DFT results

Ga2BP3 (space group P3m1) by GLLB-SC → harmonic average of the effective mass of holes over crystal directions 0.258 m_0